Calculated properties

formula; space group; case; method; remark; electron affinity [eV]
ordered W0.6Mo0.4SSe; Cm; two-dimensional crystal, 2-layer-thick film; optB88-vdW; doubtful; 4.18
SnGe4Te5; Cm; (010) surface, 6.3 Å film; HSE06@PBE; -; 4.12
Sr2HgAsSb; Cmc21; (100) surface, 9.2 Å film; sX-LDA; -; 3.31
WSTe; -; neutral vacant Te site in a sheet, 48 atoms per supercell; r²SCAN; doubtful; 4.93
LiPoO2Br (0 1 0); P21/m; thickness t = 8.2 Å; HSEsol; -; 3.40
Te2As2S; P-1; two-dimensional crystal, 1 ML; LDA; -; 4.85
RhSbSe4; C2/m; two-dimensional crystal, 1 ML; r2SCAN+D3(BJ); -; 4.94
Rb2NiSb2; Cmcm; (100) surface, 14.7 Å film; LDA; -; 2.77
InAl2As2Sb (1 0 0); I-4m2; thickness t = 4.2 Å; HSE03; -; 3.51
Y2PtAs2; -; (11-20)-oriented slab, roughly 8 angstroms thick, using the ordered phase's crystallographic axes, outermost platinum atoms replaced by palladium; GGA-PBEsol; -; 3.71
MgAl2Se4; -; In substituting for Al in a sheet, 1 in 8; r²SCAN; -; 3.66
SnPtO4 (1 1 0); I41md; thickness t = 6.9 Å; LDA; -; 6.85
Rb4OBr2; I4/mmm; (001) surface, 8.5 Å film; GGA-PBEsol; -; 1.52
CaYAgS3; P21/m; (001) surface, 8.8 Å film; HSE; -; 3.42
Cd2ZnSe3 (1 1 0); Cmc21; thickness t = 8.2 Å; HSE; -; 3.81
CrClBr2; C2/m; sheet, 2 layers; LDA; -; 5.09